Computed values

PET-OMat-S (machine-learned potential) gives TiIrGa₅ intermetallic in P4/mmm a bulk modulus of 104 GPa.

DFT (PBEsol) gives As₃Ga₂In₄PSb₂ in P1 a bulk modulus of 55 GPa.

DFT (PBEsol) predicts that strontium aluminum antimonide (SrAl₂Sb₂) in R3̄m has a bulk modulus of 46 GPa.

PET-OMAD-S (machine-learned potential) predicts that NbZr2CN2 in Imm2 has a bulk modulus of 249 GPa.

hybrid DFT (HSE06) gives ScRhNiZn intermetallic in F4̄3m a bulk modulus of 147 GPa.

DFT (PBEsol) gives Pd₃CuNi₂In₆ intermetallic in R3̄ a bulk modulus of 103 GPa.

rVV10 gives indium zirconium nitride (In₂ZrN₂) in R3̄m a bulk modulus of 49 GPa.

DFT (PBEsol) gives gallium aluminum telluride (GaAlTe₃) in Cc a bulk modulus of 27 GPa.

rVV10 gives Ga₃S₂Se in P1̄ (remark: doubtful: it relaxed to a cell whose proportions differ from the given one's by over 8%) a bulk modulus of 33 GPa.

SevenNet-0 (machine-learned potential) predicts that MgCu₅ intermetallic in P6/mmm has a bulk modulus of 112 GPa.

SevenNet-l3i5 (machine-learned potential) gives Sr3CaCl4Br4 in Cm a bulk modulus of 19 GPa.

MACE-MPA-0 (machine-learned potential) predicts that AgCdCuS₄Si in I4̄ has a bulk modulus of 61 GPa.

DFT (PBEsol) predicts that lithium bismuth telluride (LiBiTe₂) in R3̄m has a bulk modulus of 35 GPa.

PET-MAD-S 1.6 (machine-learned potential) gives MgPtTe in F-43m a bulk modulus of 91 GPa.

rVV10 predicts that InAl2S3 in C2/m has a bulk modulus of 28 GPa.

PET-OMAD-S (machine-learned potential) predicts that Ti₅Nb intermetallic in P6̄2m (remark: doubtful: the cell is unstable against strain in DFT) has a bulk modulus of 116 GPa.